CSiO4 (P21) was studied in DFT-PBEsol, where its mean distance from the C site to its 4 nearest neighbours equals 1.402 Å.